First-principles data

- dissociative ionization of gaseous RuF3(NH2) to RuF3⁺ + NH2 + 2e⁻ by electron impact: r2SCAN-D4//ωB97X-D3(BJ) (remark: not checked against measurements; a ground state's spin is unsure) thermochemical onset at 0 K 13.08 eV
- monoclinic HfO2 [P21/c], Al on Hf's site next to interstitial H, net spin 1 μB at charge -1 and 0 μB at charge -2, in a metastable form at charge -1: r2SCAN (remark: one charge is never the lowest (negative U); it has rearranged away from the named sites; one vibration describes it poorly; such barriers missed their lab check, and real ones can be far lower) classical barrier for electron capture at charge state -1 (configuration-coordinate diagram) 0.09 eV, Marcus barrier for electron capture in charge state -1 0.11 eV